Crystal & Space group & Case & Functional & Remark & Density of states within about 0.4 eV of the Fermi energy [states/eV per atom] \\
\hline
CuMgCa & P4/nmm & neutral vacant calcium site, supercell size: 48 atoms & optB88-vdW & - & 0.574 \\
Pt$_3$YP & Pm & sulfur-on-phosphorus substitution, sublattice concentration 1/6 & DFT (r2SCAN) & - & 0.459 \\
Rh4GaAl3 & P4/mmm & Ru substituting for Rh, 1 in 16 & r2SCAN+SOC & - & 0.261 \\
TaHf$_2$Ge$_6$ & C222 & neutral vacant hafnium site, supercell size: 36 atoms & HISS & - & 0.257 \\
PtIrSi & F$\bar{4}$3m & neutral native silicon interstitial, supercell size: 48 atoms & hybrid DFT (HSE06) & - & 0.199 \\
Ni$_5$V$_3$ & Pbam & zirconium-on-vanadium substitution (next to 8 Ni and 4 V), sublattice concentration 1/12 & DFT (r2SCAN) & - & 1.018 \\
Hf$_3$GeN$_2$ & P6$_3$/mmc & neutral vacant hafnium site (6-fold site), supercell size: 48 atoms & DFT-PBEsol & - & 0.330 \\
PtRb$_3$O$_4$ & I4/mmm & neutral vacant oxygen site, supercell size: 32 atoms & hybrid DFT (HSE06) & doubtful: the run may have ended in a false, metastable or unconverged electronic or spin state & 0.477 \\
GaRh$_6$V & P4/mmm & iridium-on-rhodium substitution (next to 8 Rh and 4 V), sublattice concentration 1/24 & AM05 & - & 0.925 \\
rock-salt hafnium mononitride & Fm$\bar{3}$m & rhenium-on-hafnium substitution, sublattice concentration 1/16 & MS-PBEl & - & 0.303 \\
MoIr5Al4 & P4/mmm & neutral Ir vacancy (site 3 of 3), 40-atom cell & optB86b-vdW & - & 0.280 \\
Pt$_2$ScLa$_2$ & P4/mbm & - & MS0 & - & 0.960 \\